DFT results

a-Ga-Zn-O (cation ratio Ga:Zn = 1:2), Ga atom (with a share of the trapped electrons; neighbours O at 1.86, 1.92 and 1.96 Å; nearest metal Ga at 2.48 Å; 1.73 Å from the defect) at an O vacancy (charge 0; the missing O was bonded to 3 Ga; nearest metals Ga at 1.4 Å, Ga at 1.7 Å, Ga at 2.4 Å, Zn at 3.4 Å and Zn at 3.7 Å); r²SCAN (remark: such values missed their lab check; a learned potential made the glass; includes a lasting rearrangement of the glass; the sign means little, as η is near 1); nuclear quadrupole coupling constant C_Q of ⁷¹Ga: 22.5 MHz; η (EFG): 0.92